Computed values

At the MACE-MPA-0 (machine-learned potential) level, a MgCdZnTe3(11-20) slab in P3m1 (4.5 Å film) shows a specific surface energy of 0.18 J m⁻².